DFT results

| Crystal | Space group | Method | Volume [Å3/atom] |
|---|---|---|---|
| Hg3Al2Br8 (mercury aluminum bromide) | P-1 | r2SCAN+D4 | 34.0 |
| Ni2Se3S | R-3 | r2SCAN+rVV10 | 17.4 |
| intermetallic CaBi3 | Pmma | r²SCAN | 31.9 |
| Ni2SnP (nickel tin phosphide) | Pnma | r²SCAN | 14.5 |
| LiGaW2O8 (lithium gallium tungsten oxide) | P2/c | r²SCAN | 10.7 |
| Tl2RuBr6 (thallium ruthenium bromide) | C2/m | r²SCAN | 30.6 |
| Be2KO8RbV2 | P-3m1 | r2SCAN+rVV10 | 14.2 |
| Rb2LiInF6 (rubidium lithium indium fluoride) | Fm-3m | HSE06 | 15.2 |